{"compound": "SnVS₂Se₂", "space_group": "Pm", "system": "at 6 GPa", "method": "PBEsol+DMFT", "long-time d-shell moment in the paramagnet (maximum over sites) [μB]": 0.892, "max. instantaneous d moment [μB]": 1.969, "quasiparticle mass enhancement 1/Z": 1.753}
{"compound": "Mg-La-Al compound Mg₄LaAl₃", "space_group": "P4/mmm", "method": "PBEsol", "remark": "without LO-TO splitting", "top zone-centre optical mode [cm-1]": 399}
{"compound": "hafnium zinc nitride Hf₃ZnN", "space_group": "Pm3̄m", "method": "r2SCAN", "calculated Eg [eV]": 0.00}
{"compound": "Ca-Pt-Rh compound Ca₂Pt₃Rh", "space_group": "R3̄m", "method": "PET-OMAD-S (machine-learned potential)", "atomic volume [A^3/atom]": 18.0}
{"compound": "InNaCs₂Br₃Cl₃", "space_group": "Fmm2", "method": "TM", "electron band mass [m₀]": 0.38}
{"compound": "zinc scandium indium oxide Zn₂ScIn₃O₈", "space_group": "R3̄m", "method": "HSE06+BSE", "refractive index at 589 nm including excitonic effects": 2.103}
{"compound": "TlPN₂", "space_group": "Fd3̄m", "system": "on the lattice of CsPN2", "method": "DD-PBE0", "calculated Eg [eV]": 1.95}
{"compound": "Tl₂SBr₂Cl₄", "space_group": "I4/mmm", "method": "LC-ωPBE", "remark": "doubtful: the cell and its end members may not have kept one structure", "mixing enthalpy with respect to Fm3̄m Tl₂SCl₆ and Fm3̄m Tl₂SBr₆ [meV per atom]": 1.769}
{"compound": "Zr5Nb3", "space_group": "P4/mmm", "method": "PET-OMAD-S (machine-learned potential)", "bulk modulus B [GPa]": 90}
{"compound": "aluminum iridium fluoride AlIrF₆", "space_group": "R3̄", "method": "r2SCAN", "theoretical density [g cm⁻³]": 6.127, "mean distance to the closest neighbouring atom [Å]": 1.832, "lattice parameter a [Å]": 4.869, "cell length c [Å]": 13.20, "mean interatomic distance between iridium and its 6 nearest neighbouring atoms [Å]": 2.018, "mean interatomic distance between aluminum and its 6 nearest neighbouring atoms [Å]": 1.806}
{"compound": "Ga3N2P", "space_group": "I-4m2", "method": "HISS", "atomic volume [A^3/atom]": 13.7}
{"compound": "B₂S₂O₉", "space_group": "C2", "method": "HSE06+D3(BJ)", "ΔHf [eV/atom]": -1.75}